Simulation summary

w-AlN, H-Be pair (H_i–Be_Al), charge -1, spin 1/2, about Cs symmetry, nucleus: N with 4 Al at 1.87 to 1.92 Å and 1 H at 2.14 Å, 2.14 Å from the atom with the most spin by HSE06 (remark: this charge is never the stable one) -> p-projected spin magnetization within the atom's PAW sphere 0.036 electrons